DFT results

HfZr3Ti2S4Se8 (space group P1) by r2SCAN+D3(BJ) → density 5.157 g/cm^3, average nearest-neighbor distance ⟨dNN⟩ 2.554 Å, cell parameter a 7.056 Å, cell length b 7.057 Å, c-axis lattice parameter 9.702 Å, average nearest-neighbor distance around Hf (CN = 6) 2.595 Å
CaHOF (space group Pmn21), (100) surface, 10.6 Å film by DFT-PBEsol → ionization potential (IP) 5.80 eV